Simulation summary

Ag1 Au1 In4 Sn4 in No. 5, at the lattice parameters of CuIn₄AuSn₄ | LAK | density of states within about 0.2 eV of the Fermi level 0.365 states/eV per atom
Nb1 O4 V1 in No. 65, uniaxial strain ε = -1.5% along [100] | HSE06 | magnetic moment 0.33 μB/atom
ScN in P63mc, on the lattice of InN | PET-OMAD-S (machine-learned potential) | shear modulus (Hill average) 59.36 GPa | Young's modulus (Hill average) 148.3 GPa | elastic constant C11 194.4 GPa | elastic constant C12 78.41 GPa | elastic constant C13 56.43 GPa | elastic constant C33 135.2 GPa
Mg2 O6 Si1 Sn1 in No. 8 | GGA-PBEsol (remark: doubtful) | hole mass (harmonic mean over directions) 3.548 m_e
As2 Ga2 In2 P1 Sb1 in No. 5, external pressure of 4 GPa | HSEsol | calculated band gap 0.89 eV
BiInSe3, sheet | HSE06@PBE | calculated band gap 1.70 eV
SrMgH4 in P4/mmm | AM05 | formation energy -0.29 eV/atom
Ge1 Nb1 Si3 W1 in No. 8 | MACE-MPA-0 (machine-learned potential) | volume 14.4 Å³/atom
CuIn2Sn2 in I4/mmm | optB88-vdW (remark: without LO-TO splitting) | highest zone-center phonon 134 cm-1
ZnSnAs2 in R3m | PBEsol+D3(BJ) | formation energy -0.07 eV/atom [observed: ZnSnAs2 (I-42d): formation enthalpy = -58.6 kJ/mol]
cubic RbPbI3 in Pm-3m, on the lattice of CsPbI3 | r²SCAN | electron effective mass 0.18 m_e
Ga2Al3As5 in I-4m2, +0.8% biaxial strain in the (001) plane | r2SCAN+D3(BJ) | hole mass (harmonic mean over directions) 0.250 m_e | energy relative to the unstrained cell 1.072 meV/atom | mean in-plane stress, positive in tension 0.953 GPa